Computed values

Formula & Symmetry & System & Method & Remark & Result \\
\hline
HfLu2Au & P4/mmm & - & HISS & - & DOS within ~0.2 eV of E_F 0.739 states/eV per atom; average electron speed at the Fermi level 3.678 10⁵ m/s \\
rhombohedral RbCO3 & R-3c & -3.6% biaxial strain parallel to (11-20), zero out-of-plane strain & DFT (r2SCAN) & doubtful: the average over energy may be far from the value at the Fermi level itself, and can even change the other way & DOS within ~0.2 eV of E_F 1.092 states/eV per atom \\
NiRu3Co4 & C222 & - & DFT (r2SCAN) & - & DOS within ~0.2 eV of E_F 1.051 states/eV per atom; spin polarisation near the Fermi level -12.97 %; largest local magnetic moment (spin contribution) 1.956 μB \\
tetragonal Ga2AuSc3 & P4/mmm & - & DFT (LDA) & - & DOS within ~0.2 eV of E_F 0.776 states/eV per atom \\
PtTe & R-3m & -0.8% biaxial strain in the (0001) plane & OFR2 & - & DOS within ~0.2 eV of E_F 0.467 states/eV per atom; average electron speed at the Fermi level 7.847 10⁵ m/s \\
TiGaB & P-6m2 & -1% biaxial strain in the (0001) plane & DFT (PBEsol) & - & DOS within ~0.2 eV of E_F 0.150 states/eV per atom; average electron speed at the Fermi level 3.018 10⁵ m/s; E_strain 3.340 meV atom⁻¹; mean in-plane stress σ_∥ (positive = tensile) -4.692 GPa \\
tetragonal PdNbSi & I4mm & - & DFT (PBEsol) & - & DOS within ~0.2 eV of E_F 0.574 states/eV per atom; average electron speed at the Fermi level 3.588 10⁵ m/s; shear modulus (VRH average) 60.12 GPa; Young's modulus (Voigt–Reuss–Hill average) 164.1 GPa; elastic stiffness coefficient c11 253.0 GPa; elastic stiffness coefficient c12 190.7 GPa \\
cubic PtRuP & F-43m & - & SOGGA & - & DOS within ~0.2 eV of E_F 0.331 states/eV per atom; average electron speed at the Fermi level 8.703 10⁵ m/s; shear modulus (VRH average) 104.2 GPa; Young's modulus (Voigt–Reuss–Hill average) 277.4 GPa; elastic stiffness coefficient c11 553.9 GPa; elastic stiffness coefficient c12 133.9 GPa \\